Simulation summary

We ran r2SCAN on CoFe2 [Fmmm] (-3% biaxial strain in the (001) plane) and found that its electronic density of states near the Fermi level (within about 0.2 eV) is 0.415 states/eV per atom, its average band velocity magnitude at E$_{F}$ is 5.566 10⁵ m/s, its spin polarization near E$_{F}$ is -38.41 % and its maximum atom-resolved spin moment is 2.679 μB.

We ran PBEsol on ordered Zr$_{0.25}$Hf$_{0.75}$Si [Pm] (+2.4% biaxial strain in the (001) plane) and found that its electronic density of states near the Fermi level (within about 0.2 eV) is 0.245 states/eV per atom.

When TlZn$_{2}$Mn$_{3}$ [P4/mmm] is calculated with PBE, the electronic density of states near the Fermi level (within about 0.2 eV) is 0.679 states/eV per atom, the spin polarization near E$_{F}$ is -41.26 % and the maximum atom-resolved spin moment is 3.503 μB.

We ran PBEsol on In3N2As [Imm2] (+1% biaxial strain in the (001) plane) and found that its electronic density of states near the Fermi level (within about 0.2 eV) is 0.087 states/eV per atom, its strain energy per atom is 1.071 meV atom⁻¹ and its average in-plane normal stress (+ tensile, − compressive) is 0.995 GPa.

We ran PBEsol on PdPtGeSi [Pmc2$_{1}$] and found that its electronic density of states near the Fermi level (within about 0.2 eV) is 0.254 states/eV per atom.

We ran PBEsol on ordered Zr$_{0.5}$Ti$_{0.5}$Se$_{2}$ [I$\bar{4}$m2] (+1.5% uniaxial strain along [100]) (remark: doubtful) and found that its electronic density of states near the Fermi level (within about 0.2 eV) is 0.239 states/eV per atom.

We ran RPBE on Ru$_{3}$NbTi$_{2}$ [P4/mmm] and found that its electronic density of states near the Fermi level (within about 0.2 eV) is 0.542 states/eV per atom.

We ran LAK on Sn$_{2}$Mn [I4/mcm] (-0.75% biaxial strain in the (100) plane) and found that its electronic density of states near the Fermi level (within about 0.2 eV) is 0.435 states/eV per atom, its spin polarization near E$_{F}$ is -19.11 % and its maximum atom-resolved spin moment is 3.004 μB. Experiment gives unstrained Sn2Mn (tetragonal, I4/mcm) an ordered moment of 2.33 μB (for Mn, 4.2 K).

When Ti2V3Mo3 [Pmm2] is calculated with LDA, the electronic density of states near the Fermi level (within about 0.2 eV) is 1.232 states/eV per atom.

We ran PBEsol on FePtPdNi [P2/m] (+3% uniaxial strain along [100]) and found that its electronic density of states near the Fermi level (within about 0.2 eV) is 1.073 states/eV per atom, its average band velocity magnitude at E$_{F}$ is 3.016 10⁵ m/s, its spin polarization near E$_{F}$ is -62.27 %, its maximum atom-resolved spin moment is 2.947 μB, its strain energy per atom is 8.904 meV atom⁻¹ and its σ$_{uniaxial}$ (tensile > 0) is 7.285 GPa.

When ordered CoSi$_{0.5}$Ge$_{0.5}$ [Pmc2$_{1}$] (+0.8% uniaxial strain along [100]) is calculated with LAK, the electronic density of states near the Fermi level (within about 0.2 eV) is 0.616 states/eV per atom.

We ran PBEsol on ordered InP$_{0.5}$Sb$_{0.5}$ [P3m1] (on the lattice of In2AsSb) (remark: doubtful) and found that its electronic density of states near the Fermi level (within about 0.2 eV) is 0.065 states/eV per atom.